Computed values

formula  symmetry  functional  remark  ΔHf [eV per atom]
GaAlAu10Sr2  P-4m2  DFT-LDA  doubtful: it includes the strain energy of another functional's geometry  -0.47
LaNaK2F6  P4/mcc  PET-MAD-S 1.6 (machine-learned potential)  -  -3.47